Simulation summary

GGA-PBEsol gives Bi1 F8 Na5 [C2/m] (keeping the Ag<sub>5</sub>BiF<sub>8</sub> lattice) a lowest optical phonon at the zone centre (negative if imaginary) of -32.88 cm⁻¹, a mean electronic relative permittivity of 2.077 and a long-wavelength refractive index (mean over directions) of 1.441.

GGA-PBEsol predicts that Ag1 Co1 Ni1 [I4mm] has a density of states within about 0.2 eV of the Fermi level of 0.933 states/eV per atom, a mean Fermi velocity of 2.775 10⁵ m/s, a spin polarisation near the Fermi level of -63.06 % and a largest spin moment on one atom of 1.752 μB.

GGA-PBEsol predicts that Co1 Mn2 Sn1 [F-43m] (-2.4% [111] uniaxial strain) (remark: doubtful) has a calculated band gap of 0.00 eV.

r2SCAN+D3(BJ) predicts that NbRu7 [P-6m2] has a volume of 13.9 Å³/atom.

HSE06 gives Bi1 Mo1 N3 [Cmcm] (-1% (001) biaxial strain) a longest distance from Mo to its first shell of neighbours of 1.939 Å and a strain normal to the (001) plane of 0.474 %.

HSEsol predicts that Y3ZnAl3Si2 [P-62m] has a volume of 19.1 Å³/atom.

Experiment gives In1 V3 (Pm-3n) a band gap of 0 eV (A15, a metal, no gap). r²SCAN predicts that In1 V3 [Pm-3n] has a calculated band gap of 0.00 eV.

Experiment gives unstrained ZnS (F-43m) a thermal conductivity of 27 W/(m K) (m-ZnS grade). Experiment gives unstrained ZnS (wurtzite, P63mc) a thermal conductivity of 27 W/(m K) (in the basal plane). GGA-PBEsol gives 15R-zinc sulfide (+1.5% (0001) biaxial strain) (remark: doubtful: a label or description may not fit the structure that was computed) a mean lattice thermal conductivity at 300 K of 31.36 W/(m K), a lattice thermal conductivity across the c axis at 300 K of 32.35 W/(m K), a lattice thermal conductivity along the c axis at 300 K of 29.36 W/(m K) and a mean lattice thermal conductivity at 300 K with a single isotope of each element of 34.72 W/(m K).

r²SCAN predicts that In3 La4 Pt1 [Pmm2] (keeping the La<sub>4</sub>NiIn<sub>3</sub> lattice) (remark: without LO-TO splitting) has a top optical phonon of 153 cm-1.

AM05 gives hexagonal tungsten carbide a density of states within about 0.2 eV of the Fermi level of 0.147 states/eV per atom.

HSE06 predicts that Hf1 Sn2 [Cmcm] (-1.5% (001) biaxial strain) has a calculated band gap of 0.00 eV.

HSE06 gives Ba2 O1 P2 Pb2 [I4/mmm] a volume of 28.0 Å³/atom.

GGA-PBEsol predicts that Br1 Cd1 S2 Sb1 [C2/m] has an energy of formation of -0.59 eV/atom.

r2SCAN+D3(BJ) predicts that MgAcSiBr [R-3m] has a mean electron mass of 0.53 m_e.

r²SCAN gives chalcopyrite copper aluminum disulfide (+1% [001] uniaxial strain) a mean transverse strain of -0.386 %.

GGA-PBEsol gives Mg<sub>3</sub>N<sub>2</sub> (magnesium nitride) [R-3c] a volume of 12.0 Å³/atom.